Calculated properties

orthorhombic cesium lead molybdenum fluoride CsPbMoF6 in Imma, No. 74 by r²SCAN+U -> valence-band effective DOS at 300 K 9.3e+19 cm⁻³, splitting between the top valence band and the next same-spin band 0.00 eV, energy distance to the opposite-spin VBM 1.27 eV